DFT results

Compound, Symmetry, Case, Theory, γ (relative to bulk and molecular H₂) [J/m²]
diamond-cubic Ge, Fd-3m, "(111) surface, 6.7 Å film, hydrogen-capped", SevenNet-l3i5 (machine-learned potential), 0.347